| Crystal | Space group | Case | Method | Remark | Result |
|---|---|---|---|---|---|
| Ga DB backed by three N atoms near the interface of SiO₂ with the polar faces of GaN | - | 0.7 Å into the GaN from interface 1, the Ga face, (0001), of GaN against SiO2, total charge +1, reaction: Ga-H + H on an anion → bare Ga + H2 | hybrid DFT (HSE06) | one path at one site in one model; an end point may not be fully relaxed; the end is hardly a minimum; not checked against measurements | energy of the final state relative to the neutral dangling bond alone, H2 in the gas and a hole at the valence edge of GaN -3.00 eV |
| adsorbed SiBr₂N(CH₃)₂ on the silicon-terminated (210) surface of TiSi (indexed with b < c < a) | - | - | optB88-vdW//rev-vdW-DF2 | the same calculation in rev-vdW-DF2 missed its lab check; some starts fell apart, so it may be short-lived | formation energy (against CH4(g), NH3(g), SiH4(g), HBr(g) and H2(g)) -2.21 eV |
| β-Si₃N₄(0001) with surface group densities of 6.0 nm⁻² for NH₂ and 6.0 nm⁻² for NH | - | etch step (*N)2(*NH)SiF + HCl(g) + NH3(g) → (*N)2SiClF···*NH2 + NH3(g) (HCl adding across the Si-N back bond (to *NH), with NH3 as the proton's relay), 1.50 nm² cell | transition-state theory on r²SCAN+rVV10 | this method missed its lab check on barriers; a higher saddle may lie on the way; the saddle covers only a later part of the step | log10 of the rate constant of crossing the barrier in s⁻¹ (from the start of the path, 25 °C) -29.0; log10 of the rate constant of crossing the barrier in s⁻¹ (from the start of the path, 250 °C) -11.2; log10 of the rate constant of crossing the barrier in s⁻¹ (from the start of the path, 600 °C) -1.7 |
| Σ83 (119)[1-10] symmetric tilt grain boundary in fluorite CoSi2 | - | - | DFT (r2SCAN) | not checked against measurements | work of cleaving the perfect crystal on the boundary's planes 5.07 J/m² |
| m-zirconia | - | Crᵢ center | DD-RSH-CAM | a lower state may be missing; this method missed its lab check | highest stable charge 4 e; lowest stable charge -1 e |
| gas-phase reaction [Pb(NEt2)2]2 → 2 Pb(NEt2)2 | - | - | a collision-limit estimate on ωB97M(2)//PBE0-D3(BJ) | not checked against measurements | log10 of an upper bound on the high-pressure rate constant in s⁻¹ (200 °C) 4.9; log10 of an upper bound on the high-pressure rate constant in s⁻¹ (300 °C) 7.7; log10 of an upper bound on the high-pressure rate constant in s⁻¹ (400 °C) 9.6 |
| gas-phase ligand exchange WH2Cp2 + AlCl3 → WHCp2Cl + AlHCl2 | - | - | ωB97M-V//ωB97X-D3(BJ) | not checked against measurements; the saddle lies below the separated products | activation enthalpy at 298 K (from separated reactants, singlet path) 35.0 kJ/mol |
| YRh5 | P6/mmm | r2SCAN structure | r²SCAN+SOC + Boltzmann transport with a constant relaxation time | the same calculation in r2SCAN missed its lab check on Hall coefficients for a constant mean free path | ordinary weak-field Hall coefficient at 295 K (negative if electron-like) (field along a) 0.955 ×10⁻¹⁰ m³/C; ordinary weak-field Hall coefficient at 295 K (negative if electron-like) (field along c) 0.958 ×10⁻¹⁰ m³/C; ordinary weak-field Hall coefficient at 295 K (negative if electron-like) (averaged over directions) 0.956 ×10⁻¹⁰ m³/C |